DFT results

Calculations on Si at the Σ9 (114)[1-10] symmetric tilt grain boundary in bcc Mo (one solute atom per 0.84 nm²) with r2SCAN (remark: not checked against measurements) yield an E_seg^FS (substitutional site in bulk Mo → as-cleaved surface site, negative = bound) of -1.76 eV.